First-principles data

crystal  system  method  remark  average interatomic distance in the bonds that stretch [Å]  longitudinal interatomic force constant (Cartesian IFC) of the bond [eV/Å²]
SiO₂(101) (α-cristobalite, 4.9 single silanols/nm²)  band of the antisymmetric In-C stretch of CH3 bonded to In (one mode per cell) at the reacting site after the step Hf-O-H* + InMe3 → Hf-O-InMe2* + CH4 (earlier: HfCl4 binds at O-H and loses Cl as HCl, then H2O replaces the grafted group's Cl with OH, releasing HCl (three times)), slab model with a cell area of 1.6 nm²  r2SCAN+rVV10  the product may have lower forms  2.139  10.4